Calculated properties

tetragonal Ag3Zr2 (P4/nmm, tetragonal), (100) in-plane biaxial strain of -2% by HSE06 → near-Fermi-level density of states (DOS, window half-width ≈ 0.2 eV) 0.455 states/eV per atom, strain energy per atom 3.900 meV atom⁻¹, average of the two in-plane principal stresses (tension taken as positive) -1.674 GPa
tetragonal PtRuSc2 (P4/mmm, tetragonal), (100) in-plane biaxial strain of +2% by r2SCAN (remark: doubtful) → near-Fermi-level density of states (DOS, window half-width ≈ 0.2 eV) 0.217 states/eV per atom, average band velocity magnitude at EF 5.610 10⁵ m/s
MoRh2Zn (Pmmm) by optB86b-vdW → near-Fermi-level density of states (DOS, window half-width ≈ 0.2 eV) 0.725 states/eV per atom, average band velocity magnitude at EF 4.443 10⁵ m/s
hexagonal Ge2PTi3Zr3 (P-62m, hexagonal) by HISS → near-Fermi-level density of states (DOS, window half-width ≈ 0.2 eV) 0.172 states/eV per atom
rhombohedral Al3SnSr2 (R-3m, rhombohedral) by PBEsol+D3(BJ)+SOC → near-Fermi-level density of states (DOS, window half-width ≈ 0.2 eV) 0.450 states/eV per atom
Ba2SrTl2AsP3 (Cm) by r2SCAN → near-Fermi-level density of states (DOS, window half-width ≈ 0.2 eV) 0.061 states/eV per atom
orthorhombic AlCu2Sr2 (Immm, orthorhombic), in the unit cell of Sr2Zn2Al by HSE06 → near-Fermi-level density of states (DOS, window half-width ≈ 0.2 eV) 0.497 states/eV per atom
VP4 (C2/c), -2.4% biaxial strain in the (100) plane by r²SCAN+rVV10 → near-Fermi-level density of states (DOS, window half-width ≈ 0.2 eV) 0.420 states/eV per atom